Simulation summary

Calculations on a Ge-for-W substitution in 2H-WSe₂ (#194) (1/18 substitution) with r2SCAN+rVV10 yield a net μ_spin per cell of 2 μB and a largest local magnetic moment (spin contribution) of 0.214 μB. With DFT-r2SCAN, we obtain for Hf6FeCo2N6 (Fmmm) (remark: doubtful) a largest local magnetic moment (spin contribution) of 0.872 μB. With AM05, we obtain for a neutral native Ba interstitial in BaCoSi (#129) (cell size N_atoms = 24) (remark: doubtful) a net μ_spin per cell of 0.002 μB. With DFT-r2SCAN, we obtain for AuCu3-type UIn₃ an average DOS within approximately ±0.4 eV of the Fermi level of 0.492 states/eV per atom and a largest local magnetic moment (spin contribution) of 2.508 μB. Experimentally, it has an ordered moment of 1 μB (AuCu3 type, for U, neutron diffraction or Mössbauer).